First-principles data

Calculations on tetragonal Mn<sub>3</sub>Fe<sub>4</sub> [I4/mmm, No. 139] with r2SCAN+DMFT at 600 K with a fixed double counting, paramagnetic, with an assumed rate for phonons yield a ρ<sub>DMFT</sub>(600 K) of 92 micro-ohm cm and a paramagnetic-state thermoelectric power at 600 K from dynamical mean-field theory of -2 μV K⁻¹. With r2SCAN+DMFT at 600 K with a fixed double counting, paramagnetic, with an assumed rate for phonons, we obtain for hexagonal TmMn<sub>6</sub>Ga<sub>2</sub>Sn<sub>4</sub> [P6/mmm, No. 191] a ρ<sub>DMFT</sub>(600 K) of 235 micro-ohm cm and a paramagnetic-state thermoelectric power at 600 K from dynamical mean-field theory of -2 μV K⁻¹. With r2SCAN+DMFT at 600 K with a fixed double counting, paramagnetic, with an assumed rate for phonons, we obtain for Ti2Co12P7 [P-6] a ρ<sub>DMFT</sub>(600 K) of 225 micro-ohm cm and a Seebeck coefficient S at T = 600 K from dynamical mean-field theory of -1.4 μV K⁻¹. With r2SCAN+DMFT at 600 K with a fixed double counting, paramagnetic, with an assumed rate for phonons, we obtain for orthorhombic Lu<sub>2</sub>MnCo<sub>2</sub> [Immm, No. 71] a ρ<sub>DMFT</sub>(600 K) of 137 micro-ohm cm and a paramagnetic-state thermoelectric power at 600 K from dynamical mean-field theory of 1 μV K⁻¹.